Calculated properties

DD-PBE0 on HSE06 geometries run on 3C-SiC (F-43m), Mg on Si's site, 3C polytype, charge -1, spin 1/2, about C3v symmetry, nucleus: Si with 4 C at 1.86 to 1.89 Å, 1.86 Å from the atom with the most spin, mean of 3 alike finished: spin density integrated over the atom's Voronoi cell = 0.004 electrons